HSE06 on r2SCAN geometries predicts that β-Ga2O3 (C2/m) with Te on 4.17% of the Ga sites (1.6×10²¹ cm⁻³) (periodic array of neutral dopants, site beside 6 O, at the undoped r2SCAN lattice, site symmetry m, no spin-orbit coupling) (remark: not checked against measurements; another form is close in energy, and other methods may prefer it) has a mean energy of the second-lowest minority-spin Te p level in the conduction band (above the valence band edge) of 6.95 eV, a bottom of the second-lowest minority-spin Te p level in the conduction band (above the valence band edge) of 6.43 eV, a top of the second-lowest minority-spin Te p level in the conduction band (above the valence band edge) of 7.51 eV, a filling of the second-lowest minority-spin Te p level in the conduction band of 0.0 % and a share on Te of the second-lowest minority-spin Te p level in the conduction band of 37 %.